Calculated properties

crystal, space group, case, theory, result
AgAlHBr3, "P1, no. 1", -, SCAN+rVV10, theoretical smallest valence-to-conduction band gap at the same k-point 4.420 eV
C10H10Cl2HgN6O2, "P-1, no. 2", at 0.5 GPa, r²SCAN+D3(BJ), theoretical smallest valence-to-conduction band gap at the same k-point 2.508 eV
InSbS2, "R3m, no. 160", -0.75% biaxial strain in the (0001) plane, r²SCAN+rVV10, theoretical smallest valence-to-conduction band gap at the same k-point 0.759 eV
Mg2Hg2ZnTe5, I-4m2, -, B3PW91, theoretical smallest valence-to-conduction band gap at the same k-point 1.662 eV
GeH2ClI, "Pna21, no. 33", -, r²SCAN0, theoretical smallest valence-to-conduction band gap at the same k-point 5.662 eV
PtGeS, "Pca21, no. 29", -, mBJ, theoretical smallest valence-to-conduction band gap at the same k-point 1.692 eV
C34H26, "P-1, no. 2", at 1.5 GPa, r²SCAN+D3(BJ), theoretical smallest valence-to-conduction band gap at the same k-point 1.971 eV
In3GaAsSb3, Pm, -, HSE12s, theoretical smallest valence-to-conduction band gap at the same k-point 0.211 eV
SnPb2TeO4Br2, Amm2, +2.4% biaxial strain in the (100) plane, HSE06, theoretical smallest valence-to-conduction band gap at the same k-point 2.475 eV; hole conductivity effective mass (directional harmonic mean) 1.263 mₑ; ΔE vs. the undeformed cell 5.901 meV per atom; ⟨σ_∥⟩ (tension positive) 1.820 GPa
Ca2ZrO4, I4/mmm, -, HSE06, theoretical smallest valence-to-conduction band gap at the same k-point 4.976 eV
CsPbInCl6, P312, -, mBJ, theoretical smallest valence-to-conduction band gap at the same k-point 4.916 eV
SrAuO2, C2/m, "-1.5% uniaxial strain along [010], other dimensions held", GW (G0W0@LDA), theoretical smallest valence-to-conduction band gap at the same k-point 3.257 eV
C4MnNS5, "C2/c, no. 15", at 1 GPa, r²SCAN+rVV10, theoretical smallest valence-to-conduction band gap at the same k-point 1.429 eV
NaPbLaBr6, "P3, no. 143", -, HSE06, theoretical smallest valence-to-conduction band gap at the same k-point 4.609 eV
ScBiO4, "Cmmm, no. 65", +0.5% biaxial strain in the (010) plane, GW (G0W0@HSE06), theoretical smallest valence-to-conduction band gap at the same k-point 2.295 eV; 50th-percentile optical transition energy 8.668 eV
SrSb4O6Br2, "I4/mmm, no. 139", +0.75% biaxial strain in the (001) plane, HSE06+D3, theoretical smallest valence-to-conduction band gap at the same k-point 1.506 eV; ΔE vs. the undeformed cell 1.192 meV per atom; ⟨σ_∥⟩ (tension positive) 1.453 GPa